We ran r²SCAN+U shifted to the HSE06 gap on Cr(BF₄)₂ (space group C2/c) and found that its direct absorption edge (α = 1 μm⁻¹) is 4.31 eV, its calculated optical absorption onset relative to E_g is 0.03 eV, its direct absorption edge (α = 10 μm⁻¹) is 9.61 eV, its direct absorption coefficient at 589 nm is 0.00 per μm and its η_max of an ideal 0.5 μm thick solar cell (direct transitions only) is 0.0 %.
When LuMoO₄Br (space group P1̄) is calculated with r²SCAN shifted to the HSE06 gap, the direct absorption edge (α = 1 μm⁻¹) is 3.85 eV, the calculated optical absorption onset relative to E_g is 0.83 eV, the direct absorption edge (α = 10 μm⁻¹) is 4.33 eV, the direct absorption coefficient at 589 nm is 0.00 per μm and the η_max of an ideal 0.5 μm thick solar cell (direct transitions only) is 0.5 %.
We ran r²SCAN shifted to the HSE06 gap on RaCa₂(CO₃)₂F₂ (space group Cmcm) and found that its direct absorption edge (α = 1 μm⁻¹) is 7.39 eV, its calculated optical absorption onset relative to E_g is 0.55 eV, its direct absorption edge (α = 10 μm⁻¹) is 8.47 eV, its direct absorption coefficient at 589 nm is 0.00 per μm and its η_max of an ideal 0.5 μm thick solar cell (direct transitions only) is 0.0 %.
We ran r²SCAN shifted to the HSE06 gap on Ba₂YGaO₅ (space group P2₁/c) and found that its direct absorption edge (α = 1 μm⁻¹) is 5.25 eV, its calculated optical absorption onset relative to E_g is 0.05 eV, its direct absorption edge (α = 10 μm⁻¹) is 6.15 eV, its direct absorption coefficient at 589 nm is 0.00 per μm and its η_max of an ideal 0.5 μm thick solar cell (direct transitions only) is 0.0 %.
We ran r²SCAN shifted to the HSE06 gap on Gd₂Ti₂O₇ (space group C2/m) and found that its direct absorption edge (α = 1 μm⁻¹) is 5.76 eV, its calculated optical absorption onset relative to E_g is 0.13 eV, its direct absorption edge (α = 10 μm⁻¹) is 5.82 eV, its direct absorption coefficient at 589 nm is 0.00 per μm and its η_max of an ideal 0.5 μm thick solar cell (direct transitions only) is 0.0 %.
When Cs₃SmF₆ (space group C2/m) is calculated with r²SCAN shifted to the HSE06 gap (remark: 4f levels left out), the direct absorption edge (α = 1 μm⁻¹) is 8.26 eV, the calculated optical absorption onset relative to E_g is 0.26 eV, the direct absorption edge (α = 10 μm⁻¹) is 9.58 eV, the direct absorption coefficient at 589 nm is 0.00 per μm and the η_max of an ideal 0.5 μm thick solar cell (direct transitions only) is 0.0 %.
We ran r²SCAN+rVV10 shifted to the HSE06 gap on MgBeTe₂ (space group I4̄2d) and found that its direct absorption edge (α = 1 μm⁻¹) is 3.89 eV, its calculated optical absorption onset relative to E_g is 1.04 eV, its direct absorption edge (α = 10 μm⁻¹) is 4.24 eV, its direct absorption coefficient at 589 nm is 0.00 per μm and its η_max of an ideal 0.5 μm thick solar cell (direct transitions only) is 0.1 %.
When C₂H₁₄F₂Fe₂N₂O₁₀S₂ (space group P1̄) is calculated with r²SCAN+U+rVV10 shifted to the HSE06 gap, the direct absorption edge (α = 1 μm⁻¹) is 5.98 eV, the calculated optical absorption onset relative to E_g is 1.59 eV, the direct absorption edge (α = 10 μm⁻¹) is 7.76 eV, the direct absorption coefficient at 589 nm is 0.00 per μm and the η_max of an ideal 0.5 μm thick solar cell (direct transitions only) is 0.0 %.
We ran r²SCAN shifted to the HSE06 gap on Ba2WMoO8 (space group I-4) and found that its direct absorption edge (α = 1 μm⁻¹) is 5.77 eV, its calculated optical absorption onset relative to E_g is 0.08 eV, its direct absorption edge (α = 10 μm⁻¹) is 5.89 eV, its direct absorption coefficient at 589 nm is 0.00 per μm and its η_max of an ideal 0.5 μm thick solar cell (direct transitions only) is 0.0 %.
We ran r²SCAN+U shifted to the HSE06 gap on Li₂FeCr(PO₄)₂ (space group P2₁/m) and found that its direct absorption edge (α = 1 μm⁻¹) is 3.57 eV, its calculated optical absorption onset relative to E_g is 0.02 eV, its direct absorption edge (α = 10 μm⁻¹) is 7.62 eV, its direct absorption coefficient at 589 nm is 0.00 per μm and its η_max of an ideal 0.5 μm thick solar cell (direct transitions only) is 0.6 %.
We ran r²SCAN shifted to the HSE06 gap on Ag3PtF7 (space group Cm) and found that its direct absorption edge (α = 1 μm⁻¹) is 3.25 eV, its calculated optical absorption onset relative to E_g is 0.44 eV, its direct absorption edge (α = 10 μm⁻¹) is 3.49 eV, its direct absorption coefficient at 589 nm is 0.00 per μm and its η_max of an ideal 0.5 μm thick solar cell (direct transitions only) is 2.4 %.
When LiFeW2O8 (space group C2/c) is calculated with r²SCAN+U shifted to the HSE06 gap, the direct absorption edge (α = 1 μm⁻¹) is 3.77 eV, the calculated optical absorption onset relative to E_g is 0.04 eV, the direct absorption edge (α = 10 μm⁻¹) is 4.05 eV, the direct absorption coefficient at 589 nm is 0.00 per μm and the η_max of an ideal 0.5 μm thick solar cell (direct transitions only) is 0.4 %.